Calculated properties

[DFT (r2SCAN)] tetragonal Ba₂MgZn₄Ga₃ (P4̄m2): DOS at the Fermi level = 0.44 per eV per atom
[DFT (r2SCAN)] orthorhombic Er₃Cu₄Ge₄ (Immm): DOS at the Fermi level = 0.19 per eV per atom
[DFT (r2SCAN)] Co7Ni3 (Amm2): DOS at the Fermi level = 0.74 per eV per atom
[DFT (r2SCAN)] orthorhombic La₆Ni₂Pd (Immm): DOS at the Fermi level = 0.72 per eV per atom
[DFT (r2SCAN)] monoclinic Fe₃Ni₃P₂ (C2): DOS at the Fermi level = 0.44 per eV per atom
[r2SCAN+rVV10] Bi3Se4 (R-3m): DOS at the Fermi level = 0.37 per eV per atom
[DFT (r2SCAN)] La2AgAu4Ga3 (P-4m2): DOS at the Fermi level = 0.50 per eV per atom
[DFT (r2SCAN)] tetragonal SrFeCoP₂ (I4̄m2): DOS at the Fermi level = 0.36 per eV per atom